Simulation summary

Cr4Ta2C3As3 (C2/c) was studied in r2SCAN meta-GGA, where its occupied As 4s band center relative to the Fermi level equals -11.87 eV, its As 4p electron count per atom (filled states) equals 3.7 and its occupied As 4p band center relative to the Fermi level equals -4.03 eV. Within r2SCAN meta-GGA, Ga3PdIr2 (P4/mmm) is found to have an interband contribution to ε2 at 3 eV of 12 and an interband contribution to ε2 at 5 eV of 7.1. Zn2Y3 (P4/mbm) was studied in r2SCAN meta-GGA, where its interband contribution to ε2 at 0.5 eV equals 117, its interband contribution to ε2 at 0.75 eV equals 54, its interband contribution to ε2 at 1 eV equals 41, its interband contribution to ε2 at 1.25 eV equals 26, its interband contribution to ε2 at 1.5 eV equals 18 and its interband contribution to ε2 at 2 eV equals 9.5. Within r2SCAN+rVV10, ZrNa2Rb2Te4 (C222) is found to have a m*h,b of 0.66 m_e, a mh* along a of 1.1 m_e and an effective hole mass along the crystallographic c axis of 1.4 m_e. PaFe2Tl3O6 (P-3m1) was studied in r2SCAN+U, where its mean Bader charge on thallium atoms equals 0.67 e, its mean Bader charge on iron atoms equals 1.33 e, its mean Bader charge on protactinium atoms equals 2.97 e and its mean Bader charge on oxygen atoms equals -1.28 e. Within r2SCAN meta-GGA, Pd7Te (Fm-3m) is found to have a mean Bader basin volume V_Bader of Pd of 15.4 Å³ and a mean Bader basin volume V_Bader of Te of 17.9 Å³. Within r2SCAN meta-GGA, Ir6Co5V (Immm) is found to have a Fermi-level DOS including spin-orbit effects of 0.78 per eV per atom and a cohesive energy per atom with spin-orbit coupling (SOC) of 5.60 eV/atom. Within r2SCAN meta-GGA, Fe4TiSi3 (P4/mmm) is found to have a shear modulus of 172 GPa, a modulus of elasticity in tension of 423 GPa, a transverse contraction ratio of 0.23, a theoretical density of 6.90 g/cm^3, a K of 264 GPa and a universal elastic anisotropy index of 0.02. Fe2HfSi2 (Pbcm) was studied in r2SCAN meta-GGA, where its mean Bader basin volume V_Bader of Hf equals 12.7 Å³, its mean Bader basin volume V_Bader of Fe equals 12.3 Å³ and its mean Bader basin volume V_Bader of Si equals 14.2 Å³. ScPt2Ba3O9 (P-3m1) was studied in r2SCAN meta-GGA, where its ΔHf equals -2.20 eV/atom. Within r2SCAN+U, Rb2NaFeF6 (Fm-3m) is found to have a pressure coefficient of the band gap dE_g/dP of -5.0 meV/GPa, a calculated bandgap volume deformation potential αV of 0.24 eV, a calculated volume deformation potential of the minimum direct band gap of 0.24 eV, a logarithmic derivative of the magnetic moment with respect to volume of 0.00 and a K of 47.8 GPa. Within r2SCAN meta-GGA, Sn3Ir2Sc3 (P-62m) is found to have an absorption cross section per unit volume of a small sphere in water from 400 to 700 nm of 14 μm²/μm³ and an absorption cross section per unit volume of a small sphere in water from 700 to 1350 nm of 4.2 μm²/μm³. SnInRh4Ba2 (P-3m1) was studied in r2SCAN meta-GGA, where its free-carrier plasma energy without interband screening equals 3.07 eV, its minimum unscreened plasma energy over polarizations equals 0.56 eV, its energy of the lowest plasmon mode equals 10.24 eV, its opaque-surface solar absorptance α_sol equals 45 %, its T_vis of a 10 nm film equals 37 % and its hyperbolic bandwidth equals 0.00 eV. Within r2SCAN+rVV10, AuRhBa6 (C2/m) is found to have a T_vis of a 10 nm film of 45 %, a hyperbolic bandwidth of 0.00 eV and an absorptive part ε2 of the interband dielectric function averaged from 800 to 2500 nm of 23. Within r2SCAN meta-GGA, CdAl3(BO3)4 (R32) is found to have a magnetization M of 0.05 μB/atom. Ga2PdCa2 (C2/m) was studied in r2SCAN meta-GGA, where its maximum ρλ over the transport axes equals 46.1 ×10⁻¹⁶ Ω m². RuFeV2Sb2 (Pm) was studied in r2SCAN meta-GGA, where its logarithmic derivative of the magnetic moment with respect to volume equals 8.38 and its K equals 116 GPa. Within r2SCAN meta-GGA, Zr6RhGa2 (P-62m) is found to have a free-carrier plasma energy without interband screening of 3.84 eV, a minimum unscreened plasma energy over polarizations of 2.54 eV, an energy of the lowest plasmon mode of 15.96 eV, an opaque-surface solar absorptance α_sol of 42 %, a T_vis of a 10 nm film of 21 % and a hyperbolic bandwidth of 0.00 eV. Within r2SCAN meta-GGA, CoMnY (Imma) is found to have a shortest Co–Co distance of 2.60 angstrom, a nearest-neighbour bond length d(Mn–Co) of 2.60 angstrom and a nearest-neighbour bond length d(Y–Co) of 2.91 angstrom. BeAg4F6 (Cc) was studied in r2SCAN meta-GGA, where its energy above the convex hull equals 16 meV atom⁻¹, its cohesive energy (E_coh) equals 3.66 eV/atom and its theoretical density equals 6.16 g/cm^3. CoMgY (Cmcm) was studied in r2SCAN meta-GGA, where its magnetization M equals 0.00 μB/atom. Mn2TaTi (P4/mmm) was studied in r2SCAN meta-GGA, where its interband contribution to ε2 at 3 eV equals 29 and its interband contribution to ε2 at 5 eV equals 19. Within r2SCAN meta-GGA, YMgPt2Zn2 (P-3m1) is found to have an absorption cross section per unit volume of a small sphere in water from 400 to 700 nm of 21 μm²/μm³ and an absorption cross section per unit volume of a small sphere in water from 700 to 1350 nm of 4.7 μm²/μm³. Within r2SCAN meta-GGA, Y4GeSe2S (P2/m) is found to have a real part ε1 of the complex permittivity for 633 nm light of 3.7 and an ε2 at 633 nm of 5.3.